Calculated properties

crystal	symmetry	case	theory	theoretical band gap [eV]
SrCu2GeS2Se2	C2	-	r²SCAN+rVV10	1.10
tantalum germanide Ta2Ge3	I4/mmm	-	GGA-PBEsol	0.00
Al4PSb3	I-42m	with the lattice vectors of Al4AsSb3	r²SCAN	1.42
Ba3SSe2	Immm	-	evGW0@r²SCAN	3.41
W3Fe	Cmmm	-	r²SCAN	0.00
Rb2LiYBr6 elpasolite	-	-	DD-RSH-CAM	6.90
W2Ru	P4/mmm	-	MN15-L	0.00
Tl2Ga2S3Se	Cm	-	vdW-DF-C09	1.47